Formula	Symmetry	Functional	Result
La$_2$SnSb	Cmcm, orthorhombic	r²SCAN+rVV10	R at λ = 450 nm 41 %; R at λ = 550 nm 40 %; R at λ = 633 nm 42 %; R at λ = 650 nm 42 %
GeO$_2$	P6$_3$22, hexagonal	r2SCAN	m$_e$* (∥ ab) 0.49 m₀; electron effective mass along the c axis 0.42 m₀
C$_4$H$_{12}$Co$_2$N$_2$O$_8$P$_2$	P$\bar{1}$, triclinic	r²SCAN+U+rVV10	closest N–H contact distance 1.03 Å; closest H–C contact distance 1.09 Å; closest P–O contact distance 1.52 Å; closest Co–O contact distance 1.92 Å
BaYCrO$_4$	Pnma, orthorhombic	r²SCAN+U	mean atomic volume 14 Å³ per atom
Nb$_2$PtTe$_6$	C2/m, monoclinic	r²SCAN+rVV10	B$_0$ 33 GPa
Sr2PdPt4Si3	P-4m2	r2SCAN	4d-projected electron count per Pd site in the occupied bands 9.4; barycentre of the filled part of the Pd 4d band referenced to the Fermi energy -2.76 eV; 5d-projected electron count per Pt site in the occupied bands 9.1; barycentre of the filled part of the Pt 5d band referenced to the Fermi energy -3.87 eV; 3p-projected electron count per Si site in the occupied bands 3.0; barycentre of the filled part of the Si 3p band referenced to the Fermi energy -3.93 eV
NaCaCeCl6	P-31c	r²SCAN+U	electric field gradient (EFG) V$_{zz}$ at sodium nuclei 0.115 ×10²¹ V/m²; Na-site field-gradient asymmetry parameter 0.00; absolute value of eQV_zz/h at the sodium nucleus 0.290 MHz; highest NQR transition frequency for Na 0.145 MHz; electric field gradient (EFG) V$_{zz}$ at calcium nuclei 0.64 ×10²¹ V/m²; Ca-site field-gradient asymmetry parameter 0.00
MnRuPt$_6$	C2/m, monoclinic	r2SCAN	Mn 3d partial density of states at the Fermi level per eV per Mn atom 0.33; Ru 4d partial density of states at the Fermi level per eV per Ru atom 1.20; Pt 5d partial density of states at the Fermi level per eV per Pt atom 0.97